| compound | symmetry | functional | mean Bader basin volume (Fr) [Å³] | mean Bader basin volume (Mo) [Å³] | mean Bader basin volume (S) [Å³] | mean Bader basin volume (O) [Å³] |
|---|---|---|---|---|---|---|
| FrMoO8S2 | P-3, trigonal | r2SCAN+U | 41.0 | 12.6 | 3.5 | 16.0 |